{"formula": "orthorhombic Br3FK2V", "sg": "Immm", "case": "on the lattice of K2VCl3F", "xc": "optB88-vdW", "maximum spin magnetic moment on a single atom [μB]": 2.593}
{"formula": "W2Al", "sg": "P63/mmc", "xc": "r2SCAN meta-GGA", "atomic volume [Å³/atom]": 15.3}